Q: What does a dielectric-dependent hybrid+SOC give for K0.5Ag0.5NbO3/La0.5Y0.5Al0.5Sc0.5O3 on SrTiO3(001) (remark: this method failed a lab check: barrier for electrons)?
A: The electron barrier from the first layer into the second is 3.41 eV.

Task: estimate the HSE06+SOC result for the GaAs/Al0.375Ga0.625As0.3125P0.6875 interface (substrate: GaAs(001)).
Answer: electron barrier from the first layer into the second 0.0912 eV, hole barrier from the first layer into the second 0.408 eV, calculated first layer's gap 1.30 eV and calculated second layer's gap 1.80 eV

Task: estimate the HSE06+SOC result for the InGaAs (In fraction 0.125)/In0.1875Al0.375Ga0.4375As interface (substrate: In0.125Al0.875As(001)).
Answer: electron barrier from the first layer into the second 0.324 eV, hole barrier from the first layer into the second 0.209 eV, calculated first layer's gap 1.02 eV and calculated second layer's gap 1.56 eV

Q: What does HSE06+SOC give for the InAsP (P fraction 0.625)/ZnCdSe (Zn fraction 0.1875) interface (substrate: GaSb(110)) (remark: this method failed a lab check: barrier for electrons)?
A: The electron barrier from the first layer into the second is 0.176 eV.

Q: What does HSE06+SOC give for AlAs/AlAs0.3125P0.6875 on GaAs(001)?
A: The electron barrier from the first layer into the second is -0.313 eV, the hole barrier from the first layer into the second is 0.223 eV, the calculated first layer's gap is 1.97 eV and the calculated second layer's gap is 1.88 eV.

Q: What does HSE06+SOC give for the Ge/SiGe (Ge fraction 0.40625) interface (substrate: Si0.25Ge0.75(001))?
A: The electron barrier from the first layer into the second is -0.390 eV, the hole barrier from the first layer into the second is 0.459 eV, the calculated first layer's gap is 0.704 eV and the calculated second layer's gap is 0.772 eV.

Task: estimate the HSE06+SOC result for the In0.5Al0.5As0.75P0.25/In0.6875Al0.3125As0.5P0.5 interface (substrate: InP(001)).
Answer: electron barrier from the first layer into the second -0.143 eV, hole barrier from the first layer into the second 0.00821 eV, calculated first layer's gap 1.59 eV and calculated second layer's gap 1.45 eV

Task: estimate the HSE06+SOC result for the GaSb/In0.375Ga0.625As0.5625Sb0.4375 interface (substrate: GaSb(001)).
Answer: electron barrier from the first layer into the second -0.553 eV, hole barrier from the first layer into the second 0.181 eV, calculated first layer's gap 0.589 eV and calculated second layer's gap 0.216 eV

Task: estimate the HSE06+SOC result for the Si/SiGe (Ge fraction 0.15625) interface (substrate: Si0.25Ge0.75(001)).
Answer: electron barrier from the first layer into the second 0.125 eV, hole barrier from the first layer into the second -0.0745 eV, calculated first layer's gap 0.627 eV and calculated second layer's gap 0.678 eV

Q: What does HSE06+SOC give for In0.4375Ga0.5625As/In0.125Al0.875As on In0.375Al0.625As(001)?
A: The electron barrier from the first layer into the second is 0.654 eV, the hole barrier from the first layer into the second is 0.411 eV, the calculated first layer's gap is 0.719 eV and the calculated second layer's gap is 1.78 eV.

Q: What does HSE06+SOC give for Si/Si0.46875Ge0.53125 on Si(001)?
A: The electron barrier from the first layer into the second is 0.186 eV, the hole barrier from the first layer into the second is -0.550 eV, the calculated first layer's gap is 1.12 eV and the calculated second layer's gap is 0.758 eV.

Task: estimate the HSE06+SOC result for the MgSeTe (Te fraction 0.1875)/MgSe interface (substrate: MgSe0.8125Te0.1875(001)).
Answer: electron barrier from the first layer into the second -0.0329 eV, hole barrier from the first layer into the second 0.462 eV, calculated first layer's gap 3.01 eV and calculated second layer's gap 3.44 eV